the GaN(10-10)-supported Al_4 cluster (bare support) (lowest form found, unreacted with the surface) was studied in r2SCAN+rVV10 (remark: this method missed its lab check; the program warned about an electronic state), where its binding energy per atom relative to isolated adatoms (positive = bound) equals 0.59 eV, its E_(N−1) + E1 − EN (adsorbed clusters and isolated adatom) equals 1.09 eV, its energy per atom relative to the bulk metal equals 0.06 eV, its cluster binding energy per atom with respect to atoms in vacuum (> 0 if bound) equals 3.68 eV and its ΔE of fission into supported clusters of size 2 and 2 equals 1.12 eV.
Within r2SCAN+rVV10//rev-vdW-DF2, CH3CC adsorbed on the Ru (0001) facet (remark: the same calculation in rev-vdW-DF2 missed its lab check) is found to have a formation energy referenced to gas-phase CH4 and H2 of 2.45 eV.